First-principles data

Compound & Symmetry & Case & Functional & Result \\
\hline
Ti$_5$Cu(100) slab & No. 65 & 6.0 Å thick layer & DFT (r2SCAN) & density of states within about 0.2 eV of the Fermi energy 1.524 states/eV per atom \\
Mn2B & Fddd & (010) surface, 3.5 Å film & DFT-LDA & density of states within about 0.2 eV of the Fermi energy 1.067 states/eV per atom; spin polarization around the Fermi energy 25.10 %; maximum site-projected spin moment 3.019 μ_B \\